Calculated properties

## RbCeHgTe3 (No. 63)
r2SCAN+rVV10 results
Hg quadrupolar coupling constant CQ (absolute value): 130 MHz
Hg NQR frequency ν_NQR (highest line): 66.9 MHz

## Ba2AuIn7 (P-4m2)
DFT (r2SCAN) results
Au quadrupolar coupling constant CQ (absolute value): 122 MHz
Au NQR frequency ν_NQR (highest line): 61.0 MHz

## KHg2ScCl8 (No. 2)
r2SCAN+rVV10 results
Hg quadrupolar coupling constant CQ (absolute value): 416 MHz
Hg NQR frequency ν_NQR (highest line): 212 MHz

## Zr4IrPd (P4/mcc)
DFT (r2SCAN) results
Ir quadrupolar coupling constant CQ (absolute value): 427 MHz
Ir NQR frequency ν_NQR (highest line): 214 MHz

## HfIr3B4 (No. 176)
DFT (r2SCAN) results
Ir quadrupolar coupling constant CQ (absolute value): 212 MHz
Ir NQR frequency ν_NQR (highest line): 110 MHz

## Ba2Cu2Al (R-3m)
r2SCAN+rVV10 results
Cu quadrupolar coupling constant CQ (absolute value): 35.6 MHz
Cu NQR frequency ν_NQR (highest line): 17.8 MHz
Vzz at the Al nucleus: 3.13 ×10²¹ V/m²
(Vxx − Vyy)/Vzz at the Al site: 0.00
Al quadrupolar coupling constant CQ (absolute value): 11.1 MHz
Al NQR frequency ν_NQR (highest line): 3.33 MHz

## LaIrO3 (No. 62)
DFT (r2SCAN) results
Ir quadrupolar coupling constant CQ (absolute value): 122 MHz
Ir NQR frequency ν_NQR (highest line): 63.0 MHz

## Ca2TaPt4Ge3 (No. 115)
DFT (r2SCAN) results
Ta quadrupolar coupling constant CQ (absolute value): 78.4 MHz
Ta NQR frequency ν_NQR (highest line): 16.8 MHz

## Pd3Au2In3 (P63/mcm)
DFT (r2SCAN) results
Au quadrupolar coupling constant CQ (absolute value): 190 MHz
Au NQR frequency ν_NQR (highest line): 94.9 MHz

## Cu4Au4Zn (No. 139)
DFT (r2SCAN) results
Au quadrupolar coupling constant CQ (absolute value): 35.9 MHz
Au NQR frequency ν_NQR (highest line): 19.3 MHz

## Ca2Ir2Sb (No. 15)
DFT (r2SCAN) results
Ir quadrupolar coupling constant CQ (absolute value): 440 MHz
Ir NQR frequency ν_NQR (highest line): 236 MHz

## Sr2HgOsO6 (No. 146)
DFT (r2SCAN) results
Os quadrupolar coupling constant CQ (absolute value): 436 MHz
Os NQR frequency ν_NQR (highest line): 246 MHz

## Cs2Hg2ThI6 (C2/m)
r2SCAN+rVV10 results
Hg quadrupolar coupling constant CQ (absolute value): 67.7 MHz
Hg NQR frequency ν_NQR (highest line): 34.1 MHz

## Mg2Ir2Si (No. 15)
DFT (r2SCAN) results
Ir quadrupolar coupling constant CQ (absolute value): 702 MHz
Ir NQR frequency ν_NQR (highest line): 355 MHz

## MgIr4Zn2Ge (No. 123)
DFT (r2SCAN) results
Ir quadrupolar coupling constant CQ (absolute value): 88.2 MHz
Ir NQR frequency ν_NQR (highest line): 49.2 MHz

## Ti3CoIr2GaAl2 (Amm2)
DFT (r2SCAN) results
Ir quadrupolar coupling constant CQ (absolute value): 428 MHz
Ir NQR frequency ν_NQR (highest line): 215 MHz